Crystal & Case & Functional & Remark & Result \\
\hline
β-Si3N4(0001) (6.0 NH2/nm², 6.0 NH/nm²) & surface N atom (bonded to 2 H and Si, and to Si of the adsorbate; donating an H bond to N; level with the adsorbate-free surface's top heavy atom) beside intact adsorbed SiCl4, adsorbed at an areal density of 0.67/nm² & r²SCAN+rVV10 & - & shortest bond length N-H 1.02 Å; longest bond length N-H 1.06 Å; bond length N-Si 1.86 Å; bond length N-Si (to the adsorbate) 1.84 Å; hydrogen-bond length from H to its acceptor (donated to N) 1.72 Å \\
hydroxylated monoclinic HfO2(-111), with 2.3 terminal OH and 2.3 bridging OH per nm² & N atom (bonded to 2 H and N, and to Hf of the surface; donating an H bond to O) of intact adsorbed N2H4, coverage 0.76 per nm² & r²SCAN+rVV10 & - & shortest bond length N-H 1.02 Å; longest bond length N-H 1.03 Å; bond length N-N 1.44 Å; bond length N-Hf (to the surface) 2.35 Å; hydrogen-bond length from H to its acceptor (donated to O) 1.99 Å; height above the adsorbate-free surface's top heavy atom 0.5 Å \\
α-quartz SiO2(0001) with a geminal silanol density of 9.7 nm⁻² & N atom (in C3H10N, which has no bond to the surface; bonded to 2 H and 2 C; donating 2 H bonds to O) of reacted HNEtMe (turned into C3H10N (with H from the slab, with no bond to the surface)), adsorbed at an areal density of 0.70/nm² & r²SCAN+rVV10 & other products may be lower & shortest bond length N-H 1.03 Å; longest bond length N-H 1.14 Å; shortest bond length N-C 1.47 Å; longest bond length N-C 1.48 Å; shortest hydrogen-bond length from H to its acceptor (donated to O) 1.36 Å; height above the adsorbate-free surface's top heavy atom 1.8 Å \\
AlN(0001), with NH2 on three in four of the top Al atoms and NH3 on the rest & surface N atom (bonded to 2 H, and to Si of the adsorbate; donating an H bond to N; 2.8 Å above the adsorbate-free surface's top heavy atom) beside reacted Si2Cl6 (split into Cl5H2NSi2 (with NH2 from the slab, with no bond to the surface) and Cl (on Al)), coverage 1.00 per nm² & r²SCAN+rVV10 & the slab has an unscreened polarization field; other products may be lower & shortest bond length N-H 1.01 Å; longest bond length N-H 1.02 Å; bond length N-Si (to the adsorbate) 1.68 Å; hydrogen-bond length from H to its acceptor (donated to N) 2.01 Å \\
pristine RuAl(110) & N atom (bonded to 2 H, and to 2 Ru of the surface) of intact adsorbed NH2, adsorbed at an areal density of 1.00/nm² & r²SCAN+rVV10 & - & shortest bond length N-H 1.01 Å; longest bond length N-H 1.02 Å; bond length N-Ru (to the surface) 2.09 Å; height above the adsorbate-free surface's top heavy atom 1.7 Å \\
a-InGaZnO4 functionalized with OH at 6.9 groups/nm² & N atom (bonded to 3 H, and to Ga of the surface; donating an H bond to O) of intact adsorbed NH3, adsorbed at an areal density of 0.86/nm² & r²SCAN+rVV10 & one small patch, and a learned potential made the glass; the surface is metastable, as it has a lower form & shortest bond length N-H 1.01 Å; longest bond length N-H 1.03 Å; bond length N-Ga (to the surface) 2.12 Å; hydrogen-bond length from H to its acceptor (donated to O) 1.87 Å; height above the adsorbate-free surface's top heavy atom -0.3 Å \\
GaN(0001) with NH3 adsorbed on a quarter of the first-layer Ga atoms and NH2 on all the others & surface N atom (bonded to 3 H and Ga; donating 3 H bonds to N; level with the surface's top heavy atom; one of 3 alike) & r²SCAN+rVV10 & the slab has an unscreened polarization field & shortest bond length N-H 1.02 Å; longest bond length N-H 1.04 Å; bond length N-Ga 1.99 Å; shortest hydrogen-bond length from H to its acceptor (donated to N) 1.98 Å \\
Si(100)-(2×1), with one NH2 and one H on each dimer, and every NH2 on the same side of the row & surface N atom (bonded to 2 H and Si, and to Mg of the adsorbate; level with the adsorbate-free surface's top heavy atom; one of 2 alike) beside intact adsorbed MgCp2, coverage 0.85 per nm² & r²SCAN+rVV10 & partly dissociated, with a bond stretched by over 18% & shortest bond length N-H 1.02 Å; longest bond length N-H 1.03 Å; bond length N-Si 1.79 Å; bond length N-Mg (to the adsorbate) 2.26 Å \\